Computed values

Q: What does HSE06 ΔSCF on r2SCAN geometries give for the Si(Zr)–Sc(Zr) center in monoclinic zirconium(IV) oxide (P2_1/c) (charge -1, atom: Sc with 7 O at 2.06 to 2.33 Å, part of the defect) (remark: such values missed their lab check, which had only other elements)?
A: The Sc 2p core-level binding energy shift relative to substitutional Sc on the Zr site in charge state -1 is 0.00 eV.

Q: What does r2SCAN ΔSCF give for the W(Hf)–Sc(Hf) center in ordered Hf0.5Zr0.5O2 (Pc) (polar orthorhombic phase, Hf and Zr in alternate (001) planes, charge +1, atom: Sc with 7 O at 2.05 to 2.38 Å, part of the defect) (remark: such values missed their lab check, which had only other elements)?
A: The Sc 2p core-level binding energy shift relative to substitutional Sc on the Hf site in charge state -1 is 0.38 eV, the initial-state contribution to the Sc 2p core-level shift relative to substitutional Sc on the Hf site in charge state -1 is 0.38 eV and the final-state relaxation contribution to the Sc 2p BE shift (reference: Sc on the Hf sublattice at charge -1) is 0.00 eV.

Q: What does PBEsol ΔSCF on r2SCAN geometries give for the V(O)–F(O) center in bixbyite scandium sesquioxide (charge +1, atom: Sc with 4 O at 2.03 to 2.15 Å and 1 F at 2.27 Å, 2.0 Å from the defect) (remark: such values missed their lab check, which had only other elements; less sure, as charge may have moved towards the hole)?
A: The Sc 2p binding energy shift with respect to the corresponding site in the pristine bulk is -0.34 eV and the Sc 2p core-level binding energy shift relative to the average over Sc sites in the perfect crystal is -0.36 eV.